First-principles data

At the r²SCAN+rVV10 level, the reaction O-H* + Sn(iPr)(NMe2)3 → O-Sn(iPr)(NMe2)2* + HNMe2 (first ligand exchange) on α-cristobalite SiO2(101) with 4.9 single silanols per nm² (1.63 nm² cell) (remark: not checked against measurements; other bonds change too) shows a reaction energy (from the separated reactants to the separated products) of -1.52 eV, a reaction energy (from the separated reactants to the adsorbed products, before desorption) of -2.17 eV and a desorption energy of the gaseous product of 0.65 eV. At the RPBE//rev-vdW-DF2 level, H transfer from adsorbed cyclo[CH2CH2CH2CHCH2CH2CHCH] to the Rh(100) surface to form adsorbed cod (cod: 1,5-cyclooctadiene) (remark: not checked against measurements) shows a reaction energy (each species adsorbed separately) of -0.26 eV. At the PBE0-D3(BJ) on r²SCAN+rVV10 geometries level, the reaction Si-F + H2S → Si-SH + HF of one molecule with one Si-F bond in FSG dielectric (SiOF) with [F] = 7 at.% (Si36F8O68) (at one typical bond of length 1.58 Å, where the Si under attack is bound to F at 1.58 Å and three O at 1.61, 1.61 and 1.61 Å, and the departing F to 1 Si) (remark: the same calculation in r2SCAN+rVV10 missed its lab check on reaction energies; the glass is a bond-switching model) shows a reaction energy (from the free gas and the empty glass, with the by-product removed to the gas, negative if favourable) of 0.80 eV. At the rev-vdW-DF2 level, the surface reaction CH3OH_ads → CH3O_ads + H_ads on Mo(110) with 6.2 × 10¹⁴ cm⁻² of preadsorbed I (1.12 nm² of surface per periodic cell) (remark: not checked against measurements) shows a reaction energy (each species adsorbed separately) of -1.38 eV.